compound & space group & functional & remark & excess enthalpy over a mechanical mixture of Fm-3m KBr and Fm-3m CsBr [meV/atom] \\
\hline
CsK3Br4 & Pm-3m & PBE+D3 & doubtful: it includes the strain energy of another functional's geometry & 29.95 \\